According to r2SCAN meta-GGA, La3RuIn (Pnma) has a H₂ mass uptake (step 1) of 0.32 %.